DFT results

* gaseous MoCp2Me2, name: bis(cyclopentadienyl)dimethylmolybdenum: ωB97M-V//ωB97X-D3(BJ) proportion of Mo 4d character in the extra electron's orbital in the optimised anion structure 68 %, proportion of C 2p character in the extra electron's orbital in the optimised anion structure 25 %, root-mean-square (RMS) radius of the orbital occupied by the extra electron in the geometry-optimized anion 1.9 angstrom